## amorphous InGaZnO4 generated with a cooling rate of 3 K/ps, O atom (bonded to 2 In, 1 Ga and 1 Zn at 1.93 to 2.24 Å), non-defective cell, melt-quench realization 5
LAK on r2SCAN geometries results
remark: such values missed their lab check; a learned potential made the glass; the sign means little, as η is near 1
C_Q (e²qQ/h) of ¹⁷O: 1.88 MHz